compound & space group & case & theory & result \\
\hline
BeBa$_2$N$_2$ & I4/mmm & -0.75% uniaxial strain along [100] & PBEsol+D3(BJ) & energy relative to the unstrained structure 0.301 meV atom⁻¹; tension-positive uniaxial stress -0.672 GPa \\
Li$_4$OBr$_2$ & I4/mmm & +2.25% uniaxial strain along [110] & PBEsol+D3 & lowest Γ-point phonon frequency excluding acoustic modes (imaginary reported as negative) 86.67 cm-1 \\
Pd$_5$ZnAs & P4/mmm & - & r²SCAN-L & formation enthalpy -0.38 eV/atom \\
ZrHf$_5$Mg$_3$N$_3$ & Cm & - & r2SCAN & DOS near E$_F$ (about ±0.4 eV) 0.495 states/eV per atom; maximum zone-centre vibrational frequency of the computational cell 523.5 cm-1 \\